Formula  Symmetry  Functional  Mean distance from the Zn site to its 3 nearest neighbours [Å]
Zn2PI  Cm  PBE  2.514